Calculated properties

1. Zn3SSeTe (Cm), (010) surface, 6.1 Å film: PBE+D3(BJ) electron affinity 3.63 eV